Calculated properties

RPBE predicts that interstitial He in Co [Fm-3m] (ferromagnetic, most stable site, He next to 4 Co) has a vibrational energy ħω of He in the fixed host (lowest of three modes) of 57 meV, a vibrational energy ħω of He in the fixed host (middle of three modes) of 57 meV and a vibrational energy ħω of He in the fixed host (highest of three modes) of 57 meV.
r2SCAN predicts that He migration by the interstitial mechanism in TiSi [Pnma] (at the highest saddle for diffusion along [010], He next to 2 Ti and 2 Si) has a vibrational energy ħω of He in the fixed host (lower of two modes across the path) of 85 meV and a vibrational energy ħω of He in the fixed host (higher of two modes across the path) of 105 meV.
r2SCAN gives He bound to the N vacancy in tungsten mononitride [Pm-3m] (He next to 5 N) a vibrational energy ħω of He in the fixed host (lowest of three modes) of 62 meV, a vibrational energy ħω of He in the fixed host (middle of three modes) of 90 meV and a vibrational energy ħω of He in the fixed host (highest of three modes) of 90 meV.
r2SCAN gives He diffusing interstitially in zirconium disilicide [Cmcm] (at the highest saddle for diffusion in three dimensions, He next to 1 Zr and 2 Si) a vibrational energy ħω of He in the fixed host (lower of two modes across the path) of 87 meV and a vibrational energy ħω of He in the fixed host (higher of two modes across the path) of 114 meV.